Computed values

| compound | space group | system | functional | remark | result |
|---|---|---|---|---|---|
| rearranged model of OH-containing a-InGaZnO₄ with HCl adsorbed at an areal density of 5.2 nm⁻² | - | in-plane supercell area: 1.16 nm2 | r2SCAN+rVV10 | a rebuilt layer, which a real surface needn't reach; one patch of a glass that a learned potential made | avg. Bader partial charge, added Cl on 1 Zn -0.68 e; average Cl–Zn distance for added Cl with 1 bonded Zn neighbours 2.270 Å |
| Si(111) bearing one H per top Si atom, following adsorption of 5.2 HF per nm² | - | in-plane supercell area: 1.15 nm2 | HSE06//r2SCAN+rVV10 | a rebuilt layer, which a real surface needn't reach; r2SCAN+rVV10 missed its lab check on level shifts | valence band maximum of the slab relative to vacuum -6.08 eV; slab E_C relative to the vacuum level -4.21 eV |
| PtHg₄ | Im-3m, #229 | geometry optimized at the r²SCAN level | PBEsol + Boltzmann transport with a constant mean free path | the same calculation in r2SCAN missed its lab check | weak-field ordinary Hall coefficient at 295 K 15.0 ×10⁻¹⁰ m³/C |
| bare (110) face of molybdenum | - | reaction MoOF4 → MoOF3* + F* at a full inhibitor layer of bis(dimethylamino)dimethylsilane (bound by SiMe2(NMe2)2 → SiC6H17N2* + ½ H2; 2.0 per nm²), less one molecule per cell,, in-plane cell area 1.54 nm², pressure of the gas 10 Pa | transition-state theory on optB88-vdW//r2SCAN+rVV10 | not checked against measurements; the product can fall back, so it assumes a further step that takes 1 s; with estimated vibrations | log₁₀ of the net reaction rate per surface site (s⁻¹) at 250 °C, side reactions ignored 2.8; log₁₀ of the net reaction rate per surface site (s⁻¹) at 400 °C, side reactions ignored 2.2; log₁₀ of the net reaction rate per surface site (s⁻¹) at 550 °C, side reactions ignored 1.8 |
| a-SiO₂ (normal density, bond-switching model) | - | reaction Si-O + HF → Si-F + H-O of one molecule with one Si-O bond, scission of a representative 1.62 Å bond, with 4 O around the attacked silicon and 2 Si subtending 157° at the leaving oxygen | transition-state theory on r2SCAN+rVV10 | not checked against measurements; the glass is a bond-switching model; no tunnelling or back reaction | base-10 logarithm of the ZPE-inclusive rate prefactor in s⁻¹ at 900 °C 12.0 |
| beta-silicon nitride | - | S dopant on a N site, N site with 3 Si ligands, mean bond length 1.73 Å, net spin moment 1 μB when the charge is 0 and 0 μB when it is -1 | HSE06 + one-dimensional multiphonon theory | one charge is never the lowest (negative U); from an extrapolated curve; other routes probably dominate; such values missed their lab check badly, and real capture can be far faster | direct NMP hole capture cross section, 300 K, charge state -1 4.7e-23 cm²; direct NMP hole capture cross section, 150 K, charge state -1 1.9e-23 cm²; direct NMP hole capture cross section, 450 K, charge state -1 2.4e-22 cm²; direct multiphonon hole capture coefficient at 300 K for the defect in charge state -1 5.5e-16 cm³/s; activation energy of the hole capture cross section near 300 K for charge state -1 0.08 eV |
| BN | F-43m | F on N's site | G0W0 from r2SCAN + r2SCAN relaxation energies | the host's gap may be too narrow; not converged with the cell's size; not checked against measurements | ε(+/2+) − E_v 4.42 eV; ε(0/+) − E_v 5.29 eV |
| AlH₂Cl* on Ru(0001) | - | - | detailed balance with unit sticking on r2SCAN+rVV10//rev-vdW-DF2 | the same calculation in rev-vdW-DF2 missed its lab check on binding energies | desorption rate constant at 200 °C, log10(k/s⁻¹) -26.2; desorption rate constant at 300 °C, log10(k/s⁻¹) -18.8; desorption rate constant at 400 °C, log10(k/s⁻¹) -13.6 |
| zinc-blende indium phosphide | F-43m, #216 | In monovacancy, charge -1, spin 1, about C2v symmetry, nucleus: P with 3 In at 2.52 to 2.53 Å, 3.99 Å from the atom with the most spin, mean of 2 alike | DD-PBE0 on HSE06 geometries | a lower, rearranged state exists; the ground state is unsure; the isotropic part lacks core polarization | isotropic ³¹P hyperfine coupling constant 64.4 MHz; ³¹P dipolar HFC A_dip (A∥ = A_iso + 2A_dip) 8.51 MHz |
| HZO | Cmmm, #65 | Ge dopant on a Zr site, chemical potentials referenced to the elemental phases | HSE06 | a hybrid suits this metal reservoir poorly; not checked against measurements | defect formation energy E^f for a mid-gap Fermi level 6.51 eV; thermodynamically stable charge state at E_F = E_VBM + E_g/2 0.00 e; energy of formation for net charge +2 with the electron chemical potential at the VBM 5.62 eV; energy of formation for net charge +1 with the electron chemical potential at the VBM 6.01 eV; energy of formation for net charge 0 with the electron chemical potential at the VBM 6.51 eV; energy of formation for net charge -2 with the electron chemical potential at the VBM 14.47 eV |
| amorphous In-Ga-Zn oxide (In:Ga:Zn = 1:3:2) | - | O atom (bonded to 1 Ga and 2 Zn at 1.81 to 1.96 Å), defect-free, quenched sample 3 | r2SCAN | such values missed their lab check; a learned potential made the glass; the sign means little, as η is near 1 | C_Q(¹⁷O) -3.58 MHz; EFG asymmetry parameter η 0.94 |
| 4H-silicon carbide | P6₃mc, #186 | Fe at an interstitial site, spin state with total moment 2 μB for defect charge 0 and 1 μB for defect charge -1 | r2SCAN + one-dimensional multiphonon theory with HSE06 coupling | from an extrapolated curve; such values missed their lab check badly, and real capture can be far faster | electron capture cross section by direct multiphonon emission at 300 K for the defect in charge state 0 3.7e-15 cm² |
| amorphous Ta₂O₅ surface with an OH density of 4.7 nm⁻² | - | MoO2Cl2 adsorbed on a full inhibitor layer of aniline (bound by aniline + OH* → C6H6N* + H2O; 3.9 per nm²), in-plane cell area 1.27 nm², pressure of the gas 10 Pa | transition-state theory on optB88-vdW//r2SCAN+rVV10 | not checked against measurements; one patch of a glass that a learned potential made; the slab has a lower form; with estimated vibrations | log10 of the equilibrium site occupancy (fraction of sites) by the intact molecule at 400 °C, neglecting reactions -8.8 |
| amorphous indium gallium zinc oxide with an atomic ratio of In:Ga:Zn = 2:1:3 | - | In atom (neighbours O at 2.09, 2.20, 2.21, 2.21, 2.25 and 2.27 Å; nearest metal Zn at 3.03 Å; 3.64 Å from the defect) at an O vacancy (charge +1; the missing O was bonded to 2 In and 2 Zn; nearest metals Zn at 2.0 Å, In at 2.0 Å, In at 2.4 Å, Zn at 2.8 Å and In at 3.4 Å) | LAK on r2SCAN geometries | a learned potential made the glass; it may ionize in a larger cell; this form is never the stable one in HSE06 | s-orbital spin population in the atom's PAW sphere 0.003 electrons; atomic p spin population (PAW sphere) -0.001 electrons; on-site d spin population (PAW sphere) 0.000 electrons |
| an O vacancy near the interface of HfO2/SiO2 on Si(001) | - | 1.1 Å into the amorphous SiO2 from interface 1, the upper (001) face of Si against SiO2, total charge 0, reaction: Si-Si + HF → Si-F + H-Si | r2SCAN+rVV10 + transition-state theory with a kT/h prefactor | one path at one site in one model; may include a change elsewhere in the stack; not checked against measurements | base-10 logarithm of the zero-point-corrected forward rate in s⁻¹ at 125 °C 3.1; base-10 logarithm of the zero-point-corrected forward rate in s⁻¹ at 400 °C 7.3; zero-point-corrected log10 of the reverse reaction rate in s⁻¹ at 125 °C -29.2; zero-point-corrected log10 of the reverse reaction rate in s⁻¹ at 400 °C -11.8 |
| a free-standing (-111) film of 5 cation layers cut from monoclinic (P21/c) HfO2 | - | with 6 H2O taken up on each face per 44 Å² cell | one-shot HSE06 on r2SCAN+rVV10 orbitals and geometries | not checked against measurements; some molecules are loosely bound and turn easily; sensitive to the arrangement of H; the k-mesh can miss a band edge | mean IE of the two faces 6.47 eV; mean electron affinity of the two faces 0.79 eV; calculated band gap (counting any surface states) 5.69 eV |